r2SCAN with HSE06 band edges run on monoclinic BaO5Si2, K_Ba center, 8f site at (0.16, 0.45, 0.44) (remark: further charges may be stable) finished: zero-phonon line (ZPL) for electron capture at q = 0 = 4.78 eV, d_FC (electron capture, initial charge state 0) = 1.47 eV, average phonon energy ⟨ħω⟩ for electron trapping at a defect of charge 0 = 80 meV, classical activation energy for non-radiative electron capture by a centre of charge 0 = 1.88 eV, PL peak position for radiative electron capture by the 0 charge state = 3.32 eV, luminescence band width at 300 K for capture of an electron by the defect with charge 0 = 0.84 eV
r2SCAN with HSE06 band edges run on O8SnSr6 (space group Fm-3m, No. 225), Sr_Sn center (remark: further charges may be stable) finished: zero-phonon line (ZPL) for electron capture at q = -1 = 2.26 eV, d_FC (electron capture, initial charge state -1) = 0.76 eV, average phonon energy ⟨ħω⟩ for electron trapping at a defect of charge -1 = 39 meV, lower bound on the Huang–Rhys factor S for electron capture in charge state -1 = 19.5, classical activation energy for non-radiative electron capture by a centre of charge -1 = 0.74 eV, PL peak position for radiative electron capture by the -1 charge state = 1.50 eV
r2SCAN with HSE06 band edges run on ordered Sc0.125Al0.875N (space group Cm, No. 8), Mg_Al center, Wyckoff site 2a, x = 0.51, y = 0, z = 0.01 (remark: further charges may be stable) finished: zero-phonon line (ZPL) for electron capture at q = 0 = 4.23 eV, d_FC (electron capture, initial charge state 0) = 0.60 eV, average phonon energy ⟨ħω⟩ for electron trapping at a defect of charge 0 = 71 meV, lower bound on the Huang–Rhys factor S for electron capture in charge state 0 = 8.4, classical activation energy for non-radiative electron capture by a centre of charge 0 = 5.49 eV, PL peak position for radiative electron capture by the 0 charge state = 3.63 eV
r2SCAN with HSE06 band edges run on NNaO (space group P2_1/c, No. 14), Cl_O center, 4e (0.03, 0.15, 0.86) finished: ZPL position for hole capture by a center of charge -1 = 2.81 eV, Franck–Condon shift for hole capture at charge -1 = 1.32 eV, average phonon energy for hole capture in charge state -1 = 63 meV, lower limit of the Huang-Rhys parameter for hole capture at q = -1 = 20.9, classical barrier for nonradiative hole capture in charge state -1 = 0.42 eV, photoluminescence peak energy for radiative recombination of a valence-band hole with the defect in charge state -1 = 1.49 eV
DFT-HSE06 run on 8H-CSi, C_i center finished: zero-phonon line (ZPL) for electron capture at q = +2 = 1.66 eV, d_FC (electron capture, initial charge state +2) = 0.64 eV, PL peak position for radiative electron capture by the +2 charge state = 1.02 eV, luminescence band width at 300 K for capture of an electron by the defect with charge +2 = 0.60 eV
DFT-HSE06 run on diamond (C), Cu_i center finished: ZPL position for hole capture by a center of charge 0 = 3.35 eV, Franck–Condon shift for hole capture at charge 0 = 0.42 eV, average phonon energy for hole capture in charge state 0 = 81 meV, classical barrier for nonradiative hole capture in charge state 0 = 5.19 eV, photoluminescence peak energy for radiative recombination of a valence-band hole with the defect in charge state 0 = 2.94 eV, photoluminescence linewidth at 300 K for recombination of a valence-band hole with the defect in charge state 0 = 0.45 eV
r2SCAN with HSE06 band edges run on As3SbSi2Zn2 (space group C2, No. 5), Tb_Zn center finished: ZPL position for hole capture by a center of charge 0 = 1.16 eV, Franck–Condon shift for hole capture at charge 0 = 0.29 eV, average phonon energy for hole capture in charge state 0 = 29 meV, lower limit of the Huang-Rhys parameter for hole capture at q = 0 = 9.9, classical barrier for nonradiative hole capture in charge state 0 = 0.66 eV, photoluminescence peak energy for radiative recombination of a valence-band hole with the defect in charge state 0 = 0.87 eV
r2SCAN with HSE06 band edges run on tetragonal BLiO2, Si_B center finished: ZPL position for hole capture by a center of charge 0 = 7.30 eV, Franck–Condon shift for hole capture at charge 0 = 2.95 eV, average phonon energy for hole capture in charge state 0 = 83 meV, lower limit of the Huang-Rhys parameter for hole capture at q = 0 = 35.6, classical barrier for nonradiative hole capture in charge state 0 = 1.60 eV, photoluminescence peak energy for radiative recombination of a valence-band hole with the defect in charge state 0 = 4.35 eV